First-principles data

| Compound | Symmetry | Case | Theory | Work function Φ [eV] |
|---|---|---|---|---|
| (010)-oriented monoclinic Ti$_5$NbC$_3$ surface | C2/m, No. 12 | - | r²SCAN+rVV10 | 3.5 |
| Mn4FeAl5 | P4/mmm | (105) surface | r²SCAN | 4.6 |
| MgNi3P2 | C2/m | (201) surface, no spin | r²SCAN | 3.9 |
| (001)-oriented tetragonal TiTaSe surface | P4/nmm, No. 129 | - | r²SCAN+rVV10 | 4.3 |
| (012)-oriented orthorhombic ZrTiCo surface | Pnma, No. 62 | spin-paired calculation | r²SCAN | 3.5 |
| Sn3Te | P4/mmm | (110) surface | r²SCAN+rVV10 | 4.1 |
| (110)-oriented monoclinic Ru$_2$GeP surface | P2$_1$/c, No. 14 | - | r²SCAN | 4.7 |
| (010)-oriented monoclinic Fe$_5$Ga$_2$Si surface | C2/m, No. 12 | - | r²SCAN | 4.4 |
| (061)-oriented orthorhombic Hf$_2$CuSi$_4$ surface | Cmcm, No. 63 | - | r²SCAN | 4.6 |
| (100)-oriented tetragonal Nb$_5$AlSn$_2$ surface | I4/mcm, No. 140 | - | r²SCAN | 4.3 |
| Sc3SbTe3 | Pm-3m | (110) surface | r²SCAN+rVV10 | 4.5 |
| (213)-oriented tetragonal La$_4$Cu$_2$O surface | I4/mmm, No. 139 | - | r²SCAN+rVV10 | 2.8 |
| (0001)-oriented hexagonal LuMn$_6$AlGe$_5$ surface | P$\bar{6}$m2, No. 187 | - | r²SCAN | 4.8 |
| Ba8Rh2H | C2/m | (100) surface | r²SCAN+rVV10 | 2.5 |
| (151)-oriented orthorhombic TaNbB surface | Cmcm, No. 63 | - | r²SCAN+rVV10 | 3.9 |
| (010)-oriented orthorhombic Ta$_3$NbB surface | Cmcm, No. 63 | - | r²SCAN+rVV10 | 4.0 |